compound & space group & method & result \\
\hline
trigonal LiCdMoF$_6$ & P-31c, trigonal & HSE06 & highest Mo on-site moment magnitude within atom-centered spheres 1.76 μ_B \\
tetragonal MoIrGa & I4mm, tetragonal & r²SCAN & electric field gradient V$_{zz}$ at Mo 5.97 ×10²¹ V/m²; quadrupole asymmetry parameter for molybdenum 0.00; absolute value of the nuclear quadrupole coupling constant of molybdenum 3.17 MHz; highest ν$_{NQR}$(Mo) 0.952 MHz; electric field gradient V$_{zz}$ at Ga -5.41 ×10²¹ V/m²; quadrupole asymmetry parameter for gallium 0.00 \\